Computed values

HSE06 ΔSCF on r2SCAN+rVV10 geometries run on pristine (0001) facet of β-phase Si3N4, C atom (bonded to N and 3 C; C-N 1.51 Å, C-C 1.52 to 1.53 Å) of intact adsorbed SiH2(NHtBu)2, coverage 0.67 × 10¹⁴ cm⁻² (remark: its lab check passed, but had no case like this; the surface is metastable, as it has a lower form; partly dissociated, with a bond stretched by over 18%; at best metastable, as a reacted form is lower) finished: core-level C 1s binding energy (from the vacuum level of the adsorbate-free surface, calibrated to one measured line) = 291.69 eV